Simulation summary

## InGaSe2 (P4/mmm)
PBEsol+D3(BJ) results
mean density of states in a window of roughly ±0.2 eV centred on E_F: 0.388 states/eV per atom
mean Fermi velocity ⟨v_F⟩: 8.418 10⁵ m/s

## sodium iron arsenide, (100) film, ~14 Å thick, indexed on the ordered crystal's axes
DFT-PBEsol results
remark: doubtful
a: 3.861 Å
length of lattice vector b: 6.860 Å
⟨d_NN⟩: 2.486 Å
out-of-plane distance between the outermost atoms: 12.56 Å

## CuInAl (Fmmm)
DFT-PBEsol results
lowest q = 0 optical phonon frequency ν_opt (minus sign if imaginary): 83.11 cm-1

## ordered In0.5Al1.5O3 (R3), Li_{i}[0], 40-site supercell
DFT-PBE results
maximum host-atom displacement: 0.247 Å